{"compound": "Si3N4 on the polar planes of Al0.25Ga0.75N", "system": "Al atom (bonded to 3 N at 1.89 to 1.95 Å; 1.8 Å from the defect's centre; 5.8 Å into the Al0.25Ga0.75N from the interface at the metal face (0001) of Al0.25Ga0.75N) at an N vacancy (charge 0; spin moment 1 μB; 5.8 Å into the Al0.25Ga0.75N from the interface at the N face (000-1) of Al0.25Ga0.75N) in a stack", "method": "r2SCAN ΔSCF on HSE06 geometries", "remark": "atoms' shifts narrowly missed their lab check; one small model of the interface; the mean of any spin-split line; the frozen core made Al's shifts 12% off in test molecules", "core-level Al 2p binding-energy shift (relative to the same atom without the defect) [eV]": -0.06}